DFT results

DFT (r2SCAN) gives trigonal PdSnF6 in No. 163 a Pd-site μ_spin magnitude (incl. SOC) of 1.45 Bohr magnetons.